We ran r²SCAN on Mn2CaGeN4 [Pc, #7] and found that its mean atomic volume is 13 Å³/atom.

We ran r²SCAN on BaSr5As3 [P1] and found that its mean atomic volume is 36 Å³/atom.

When ZnSiN2 [I-42d, #122] is calculated with r²SCAN, the mean atomic volume is 10 Å³/atom.

When MoPNSe3 [Amm2] is calculated with r²SCAN+rVV10, the mean atomic volume is 22 Å³/atom.

When Zn3RhAs3 [P63/mmc, #194] is calculated with r²SCAN+rVV10, the mean atomic volume is 17 Å³/atom.

When ErMn3B2 [P6/mmm] is calculated with r²SCAN, the mean atomic volume is 12 Å³/atom.

We ran r²SCAN on ZrSi6 [I41/amd, #141] and found that its mean atomic volume is 19 Å³/atom.

When Sc4Mg3Ag3 [P4/mmm] is calculated with r²SCAN, the mean atomic volume is 21 Å³/atom.

When CrIn2O3 [P63/mcm, #193] is calculated with r²SCAN+U, the mean atomic volume is 14 Å³/atom.

We ran r²SCAN+U on LiBa4MnWTeO12 [P3m1] and found that its mean atomic volume is 14 Å³/atom.

We ran r²SCAN on NiRb2Se3 [P21/m, #11] (nonmagnetic calculation) and found that its mean atomic volume is 29 Å³/atom.

We ran r²SCAN+rVV10 on ScLaC2 [P1, #1] (nonmagnetic calculation) and found that its mean atomic volume is 16 Å³/atom.